First-principles data

tetragonal La2Fe2O3S2 (I4/mmm), ε_[110] = -2.4%, uniaxial | PBEsol | net magnetic moment 0.80 μB/atom
orthorhombic Pd4NiCuSn2 (Pmmm), +1.5% [010]/[001] shear strain | MACE-MPA-0 (machine-learned potential) | energy relative to the unstrained cell 0.654 meV/atom | shear stress 0.891 GPa
monoclinic La4CuPdSn8 (Cm) | r2SCAN | volume 27.2 Å³/atom
rhombohedral Mg2MoInO6 (R3) | LDA | net magnetic moment 0.10 μB/atom
orthorhombic GePb3 (Pmmn) | rev-vdW-DF2 | density of states within about 0.2 eV of the Fermi level 0.265 states/eV per atom
hexagonal RbTlSc2Te4 (P-6m2) | HSE06 | calculated band gap 1.33 eV
tetragonal SrCu4P3 (P4/mmm) | PET-OMat-S (machine-learned potential) | bulk modulus 95 GPa
tetragonal CaVMnP2 (I-4m2) | r2SCAN (remark: doubtful) | net magnetic moment 0.39 μB/atom